compound, space group, system, functional, mean in-plane normal stress in the tension-positive convention [GPa]
PbSn4Se5, "I4/mmm, tetragonal", "+2.4% biaxial strain in the (001) plane, other dimensions held", DFT-PBEsol, 3.178